Computed values

We ran r2SCAN+rVV10 on the Se adatom on free-standing monolayer GeSe (puckered) and found that its most stable charge with Fermi level in mid gap is 0.00 e.
When a Ge-for-N substitution in beta-N$_4$Si$_3$ (N site in a shell of 3 Si, mean radius 1.73 Å, charge states +3 and +2 with net moments of 0 μB and 1 μB respectively, the +3 state being metastable) is calculated with DD-r2SCAN (remark: a lower electronic state was found; one charge is never the lowest (negative U); one vibration describes it poorly; such barriers missed their lab check, and real ones can be far lower), the classical capture barrier from the configuration-coordinate curves (hole capture at charge +2) is 0.21 eV and the Marcus capture barrier (hole capture at charge +2) is 0.16 eV.
We ran rev-vdW-DF2 on decomposition of surface-bound SiCl$_2$ to SiCl* and Cl* on Ru/Si-terminated CsCl-type RuSi (110) (remark: this method missed its lab check) and found that its activation barrier from the adsorbed reactant is 0.55 eV and its energy of the transition state relative to the gas-phase reactant is -1.99 eV.
We ran r2SCAN+rVV10 on Si(nPr)(OMe)3 adsorbed on TiN(111), with a full layer of O in the places of the next N, and H on one O in three (associative (non-dissociative) adsorption at 0.62 nm⁻²) (remark: an idealized termination) and found that its deformation energy of the surface is 0.12 eV, its deformation energy of the adsorbate is 0.12 eV, its interaction energy of the deformed adsorbate and surface is -1.45 eV and its nonlocal dispersion term of the adsorption energy is -0.61 eV.
When the gas-phase ion-pair formation e⁻ + Mg(NH2)(NEtMe) → Mg(NH2)⁻ + NEtMe⁺ (rearranged) + e⁻ is calculated with CCSD(T)//ωB97X-D3(BJ) (remark: not checked against measurements), the thermochemical threshold energy at 0 K is 7.19 eV.
When the gas-phase dissociative electron attachment e⁻ + Et2O → OEt + C2H5⁻ (parent molecule: diethyl ether) is calculated with B2GP-PLYP-D3(BJ)//ωB97X-D3(BJ) (remark: not checked against measurements; a structure keeps a stray imaginary mode), the thermochemical threshold energy at 0 K is 3.84 eV.
We ran r2SCAN on r2SCAN+rVV10 geometries on one H2O molecule in HfAl$_2$O$_5$ with an amorphous structure (remark: not checked against measurements; a learned potential made the glass; for the intact gas, which may also react with the glass; in some cells counted from a lower form of the glass) and found that its solution energy at the lowest site (from the free gas, negative if bound, median over 5 cells) is -0.29 eV.
When one Ar atom in amorphous Al2SiO5 (at one cell's bottleneck, in a ring of 4 Al, 2 Si and 6 O atoms, centred 1.96 Å from the nearest atom of the undisturbed glass, closest contact Ar to O 2.55 Å) is calculated with r2SCAN on r2SCAN+rVV10 geometries (remark: not checked against measurements; a learned potential made the glass; bonds of the glass change), the barrier to permeation (highest point of the easiest path through the glass, relative to the free gas) is 2.96 eV and the barrier to diffusion (highest point of the easiest path through the glass, relative to the lowest site) is 2.43 eV.
When an adlayer of dmap on Cu(111) (0.9 nm² cell, dmap: 1-dimethylamino-2-propoxide) is calculated with rev-vdW-DF2, the work function (4.4 per nm²) is 3.49 eV and the mean Bader charge per adsorbate (4.4 per nm²) is -0.58 e.
We ran harmonic transition-state theory on r2SCAN+rVV10//rev-vdW-DF2 on *SiH$_2$CH$_3$ → *SiHCH$_3$ + *H on NiSi$_2$(111) (Si-terminated) (remark: the same calculation in rev-vdW-DF2 missed its lab check on barriers) and found that its log10 of the forward rate constant in s⁻¹ (200 °C) is 3.5, its log10 of the forward rate constant in s⁻¹ (300 °C) is 5.0, its log10 of the forward rate constant in s⁻¹ (400 °C) is 6.1 and its log10 of the backward rate constant in s⁻¹ (300 °C, per site at unit coverages) is 5.0.
We ran r2SCAN meta-GGA on a Ga atom (with a share of the trapped electrons; neighbours O at 1.86, 1.93 and 1.97 Å; nearest metal In at 2.76 Å; 3.13 Å from the defect) at interstitial H (charge -1; as a hydroxyl; nearest metals Zn at 2.5 Å, Ga at 2.8 Å, In at 2.8 Å, In at 3.0 Å and In at 3.0 Å) in amorphous In-Ga-Zn oxide (In:Ga:Zn = 2:1:1) (remark: such values missed their lab check; a learned potential made the glass; it may ionize in a larger cell; metals trap two of the electrons, and in HSE06 such forms are almost never as stable as charge +1) and found that its quadrupole coupling C_Q of ⁷¹Ga is -18.7 MHz and its field-gradient asymmetry η is 0.65.
When a Ta-for-Si substitution in zinc-blende GeSi (atomically ordered alloy, global-minimum geometry for each charge state q) is calculated with DD-r2SCAN (remark: not checked against measurements), the lowest principal value of the elastic dipole (positive if it expands the crystal) (charge 0) is 4.1 eV, the middle principal value of the elastic dipole (positive if it expands the crystal) (charge 0) is 6.0 eV and the highest principal value of the elastic dipole (positive if it expands the crystal) (charge 0) is 7.6 eV.
When gaseous Sb(vinyl)Cl2 (name: dichloro(vinyl)antimony) is calculated with binary-encounter-Bethe (BEB) theory on Hartree-Fock orbitals with an ωB97M-V threshold (remark: not checked against measurements), the electron-impact ionization rate coefficient (Maxwellian electrons, kT = 2 eV) is 3.7e-16 m³/s, the electron-impact ionization rate coefficient (Maxwellian electrons, kT = 3 eV) is 3.2e-15 m³/s, the electron-impact ionization rate coefficient (Maxwellian electrons, kT = 5 eV) is 2.1e-14 m³/s and the electron-impact ionization rate coefficient (Maxwellian electrons, kT = 10 eV) is 1.1e-13 m³/s.
When an O atom (bonded to 1 In, 1 Ga and 1 Zn; 3.40 Å from the defect) at interstitial H (charge -1; as a hydroxyl; nearest metals Ga at 2.2 Å, Ga at 2.3 Å, Ga at 2.6 Å, Zn at 2.7 Å and Ga at 2.8 Å) in amorphous InGaZnO4 (cooled at 270 K/ps) is calculated with r2SCAN meta-GGA (remark: not checked against measurements; a learned potential made the glass; metals trap two of the electrons, and in HSE06 such forms are almost never as stable as charge +1; includes a lasting rearrangement of the glass; without the cell's charged background, about 0.2 eV higher per unit of positive charge; with the core hole its sign may differ), the initial-state O 1s binding-energy shift (relative to its element's mean in the defect-free film) is 0.20 eV and the initial-state O 1s binding-energy shift (relative to the same atom without the defect) is 0.26 eV.
We ran scalar-relativistic CCSD(T) on an isolated C⁰–Te⁰ atom pair (lowest potential curve found, separated-atom asymptote set to zero) (remark: not checked against measurements) and found that its interaction energy (0.15 Å apart) is 10234.4 eV, its interaction energy (0.2 Å apart) is 5969.5 eV, its interaction energy (0.25 Å apart) is 3714.9 eV, its interaction energy (0.3 Å apart) is 2442.7 eV, its interaction energy (0.35 Å apart) is 1694.6 eV and its interaction energy (0.4 Å apart) is 1227.9 eV.
When an In atom (with a share of the trapped electrons; neighbours O at 2.15, 2.15, 2.20 and 2.54 Å; nearest metal Ga at 2.84 Å; 1.81 Å from the defect) at an O vacancy (charge 0; the missing O was bonded to 2 In and 1 Ga; nearest metals Ga at 1.5 Å, In at 1.8 Å, In at 2.5 Å, Ga at 3.4 Å and Zn at 3.5 Å) in amorphous In-Ga-Zn-O (In:Ga:Zn = 3:1:2) is calculated with LAK on r2SCAN geometries (remark: such values missed their lab check, which had only other elements; a learned potential made the glass), the quadrupole coupling C_Q of ¹¹⁵In is -283 MHz and the field-gradient asymmetry η is 0.64.
We ran HSE06 on r2SCAN geometries on the SSSF (4,2) on (0001) in CSi [P6$_3$mc, hexagonal] (6H crystal, layers counted towards the silicon face in Zhdanov notation, mobile holes at 2×10²⁰ h⁺/cm³) (remark: not checked against measurements) and found that its fault energy is 1.9 mJ/m².
When a surface Ru atom (bonded to 2 H and 9 Ru; 0.1 Å below the adsorbate-free surface's top heavy atom) beside reacted NH (turned into NH2 (with H from the slab, on Ru)) on (0001) surface of ruthenium with every fcc hollow occupied by one hydrogen atom (θ = 0.99 nm⁻²) is calculated with r2SCAN ΔSCF on r2SCAN+rVV10 geometries (remark: other products may be lower), the core-level Ru 3d5/2 binding energy (from the Fermi level, calibrated to one measured line) is 279.71 eV, the core-level Ru 3d5/2 binding-energy shift (relative to the substrate's own line) is -0.28 eV, the initial-state part of the Ru 3d5/2 shift (relative to the substrate's own line) is -0.22 eV and the final-state (screening) part of the Ru 3d5/2 shift (relative to the substrate's own line) is -0.06 eV.
We ran r2SCAN+rVV10 on pinacolborane adsorbed on a-Al$_2$O$_3$ (7.2 OH/nm²) (supercell area of 1.11 nm²) (remark: not checked against measurements; includes a surface proton's move; one patch of a glass that a learned potential made; the slab has a lower form) and found that its molecular adsorption energy (negative if bound) is -1.32 eV.
When an O atom (neighbours In at 2.07 Å (which has 4 O), In at 2.13 Å (4 O), In at 2.26 Å (5 O), In at 2.29 Å (5 O); 3.95 Å from the defect) at an O vacancy (charge +2; the missing O was bonded to 4 In; nearest metals In at 2.2 Å, In at 2.3 Å, In at 2.3 Å, In at 2.7 Å and In at 3.6 Å) in glassy In$_2$O$_3$ (spectral broadening 1 eV, measured ZnO peak used as the energy calibration standard) is calculated with r2SCAN with half a core hole (remark: not checked against measurements; a learned potential made the glass; includes a lasting rearrangement of the glass), the peak cross-section of the O K-edge absorption (1st of 2 peaks) is 1.29 Mb and the peak cross-section of the O K-edge absorption (2nd of 2 peaks) is 0.98 Mb.
When an O atom (bonded to 2 Ga and 1 Zn; 3.07 Å from the defect) at an O vacancy holding one H (charge -1; as H on metal; the missing O was bonded to 3 Ga; nearest metals Ga at 1.8 Å, Ga at 2.2 Å, Ga at 2.4 Å, Ga at 2.8 Å and Zn at 3.2 Å) in amorphous In-Ga-Zn-O (In:Ga:Zn = 1:4:1) is calculated with r2SCAN meta-GGA (remark: such values missed their lab check; a learned potential made the glass; it may ionize in a larger cell; metals trap two of the electrons, and in HSE06 such forms are almost never as stable as charge +1), the quadrupole coupling C_Q of ¹⁷O is 5.01 MHz and the field-gradient asymmetry η is 0.59.
We ran harmonic transition-state theory on rev-vdW-DF2 on *SiCl$_3$F → *SiCl$_2$F + *Cl on the Co/Si-terminated CoSi(100) facet (remark: this method missed its lab check on barriers; DFT didn't follow the whole path) and found that its log10 of the forward rate constant in s⁻¹ (200 °C) is 8.9, its log10 of the forward rate constant in s⁻¹ (300 °C) is 9.5, its log10 of the forward rate constant in s⁻¹ (400 °C) is 9.9, its log10 of the backward rate constant in s⁻¹ (300 °C, per site at unit coverages) is -0.7 and its log10 of the reaction probability per collision from the gas (300 °C) is -2.1.
We ran r2SCAN meta-GGA on an O vacancy with added H near the interface of La-doped HfO2/SiO2 on Si(001) (0.2 Å into the amorphous HfO2 from interface 2, the first interface of SiO2 with HfO2) (remark: one site in one model; includes a wider rearrangement of the stack; a lower structure may be missing; the passivant doesn't stay bonded at the defect; its depth differs with its charge; not checked against measurements) and found that its binding energy (positive if bound) relative to a free H atom (Fermi level at the VBM of Si) is 2.16 eV.
We ran r2SCAN molecular dynamics on one impact of a neutral 25 eV H atom on m-HfO$_2$(-111) fluorinated to 18.3 F atoms/nm² (incident along the normal, on a line that passes 1.14 Å from F 1.0 Å above the top and 1.30 Å from Hf 0.5 Å below the top, slab at 0 K) (remark: one trajectory, not a mean) and found that its closest approach of the projectile to any F atom is 1.03 Å, its closest approach of the projectile to any Hf atom is 0.88 Å, its closest approach of the projectile to any O atom is 0.58 Å, its greatest recoil energy of any of the slab's O atoms is 1.96 eV, its greatest recoil energy of any of the slab's Hf atoms is 0.45 eV and its greatest recoil energy of any of the slab's F atoms is 0.08 eV.
We ran ωB97M-V//ωB97X-D3(BJ) on the gas-phase dissociative ionization e⁻ + Nb(OEt)4 → Nb(OEt)3⁺ + OEt + 2 e⁻ (remark: not checked against measurements; a structure keeps a stray imaginary mode) and found that its thermochemical threshold energy at 0 K is 9.38 eV.
When the (31-40)-plane 180° domain wall of wz-BN (an IDB* broken by a kink at every 3.5 cells, which steps forward by shifting these kinks along, with both directions across the polar axis strained by +2%) is calculated with HSE06 on r2SCAN+rVV10 geometries (remark: not checked against measurements; small changes of the gap are unreliable), the computed band gap (of a single domain, on the supercell's k-mesh) is 6.73 eV, the computed band gap (with the walls, on the supercell's k-mesh) is 6.68 eV, the valence band edge relative to a single domain's is -0.01 eV and the conduction band edge relative to a single domain's is -0.07 eV.
We ran r2SCAN+rVV10 with PBEsol's Born charges and ε∞ on anatase TiO2 with 2 Nd for Ti and 1 O vacancy in 16 formula units (lowest arrangement found, stress-free, space group P1, the ideal anatase cell's axes a ≤ b, single domain at 0 K and fixed strain) (remark: this method missed its lab check; functionals disagree over twofold along one direction; the cell is polar, so this may be a frozen ferroelectric's response) and found that its lowest principal static permittivity is 22.3, its middle principal static permittivity is 33.4 and its highest principal static permittivity is 49.4.
We ran DFT-LDA on Zn-Nb co-doped wurtzite GaN with 8.33% Zn and 4.17% Nb on the cation sites (relaxed lattice parameters and positions (zero stress), one Ga$_{42}$Zn$_4$Nb$_2$N$_{48}$ SQS, no configurational averaging) (remark: not checked against measurements) and found that its lattice constant a is 3.169 Å and its lattice constant c is 5.155 Å.
When a pseudomorphic Nb film on monolayer MoS$_2$ is calculated with rev-vdW-DF2 (remark: the same calculation in r2SCAN+rVV10 missed its lab check on wetting), the energy per atom to add monolayer 1 from the unstrained bulk metal (negative if it wets) is 1.60 eV, the energy per atom to add monolayer 2 from the unstrained bulk metal is -0.06 eV, the energy per atom to add monolayer 3 from the unstrained bulk metal is 0.03 eV and the change in surface energy from the first monolayer, against the bulk metal is 2.95 J/m².
We ran DD-PBE0 on an interstitial O2 molecule in amorphous In-Zn oxide (In:Zn = 1:1) (at a site beside a void where it rests at charge 0 as a triplet O2 molecule, with O bonded to Zn at 2.39 Å, and O bonded to Zn at 2.46 Å) (remark: a learned potential made the glass; not checked against measurements, and a related check on crystals missed; one site in one model) and found that its transition level below conduction band (0/-1) is 0.93 eV.
When a Re-for-Al substitution in 2H-AlN is calculated with r2SCAN with HSE06 band edges, the zero phonon line (electron capture at charge +2) is 3.13 eV, the relaxation energy (electron capture at charge +2) is 0.70 eV, the mean phonon energy (electron capture at charge +2) is 84 meV, the lower bound on the Huang Rhys factor (electron capture at charge +2) is 8.4, the classical barrier to nonradiative capture (electron capture at charge +2) is 2.11 eV and the emission width at 300 K (electron capture at charge +2) is 0.59 eV.
When hydrogen occupying interstitial sites at the (101) twin boundary of MnP-structured NiSi (areal solute density 1.98 atoms/nm²) is calculated with r2SCAN meta-GGA (remark: a lower structure may exist), the shortest H-Ni distance is 1.64 Å, the shortest H-Si distance is 2.12 Å, the Bader charge of the H solute is -0.24 e and the expansion normal to the boundary, relative to the clean one is 0.05 Å.